Simulation summary

- Tl2CeScSe4 (P2/m): r2SCAN+rVV10 hole effective mass along the b axis 20 m_e
- monoclinic ordered Sc3Se0.5S1.5 (P21/m): r2SCAN 3d orbital population per Sc atom (occupied states) 2.0, centre of gravity of the occupied Sc 3d states with respect to the Fermi energy -2.27 eV, 4p orbital population per Se atom (occupied states) 4.6, centre of gravity of the occupied Se 4p states with respect to the Fermi energy -5.20 eV, 3p orbital population per S atom (occupied states) 4.7, centre of gravity of the occupied S 3p states with respect to the Fermi energy -5.45 eV